First-principles data

A neutral Sn atom on Ga's site in GaAs(110) clean surface (1.35 nm² surface cell) was studied in r²SCAN+rVV10, where its Bader atomic charge of Sn in layer 1 equals 0.63 e, its net Bader charge on the Sn atom in the second atomic layer equals 0.77 e, its Bader atomic charge of Sn in layer 3 equals 0.81 e, its QTAIM charge of the Sn atom in the fourth atomic layer equals 0.83 e and its Sn Bader charge, sixth atomic layer equals 0.81 e.

A neutral Sn atom on Al's site in AlSb(110) clean surface (1.61 nm² surface cell) was studied in r²SCAN+rVV10, where its Bader atomic charge of Sn in layer 1 equals 0.31 e, its net Bader charge on the Sn atom in the second atomic layer equals 0.36 e, its Bader atomic charge of Sn in layer 3 equals 0.37 e, its QTAIM charge of the Sn atom in the fourth atomic layer equals 0.39 e and its Sn Bader charge, sixth atomic layer equals 0.38 e.

Within r2SCAN, the Sn_Ga defect in GaAl3P4 [P-43m, cubic] (atomically ordered alloy) is found to have a tin Bader net charge at a total defect charge of +1 of 1.08 e.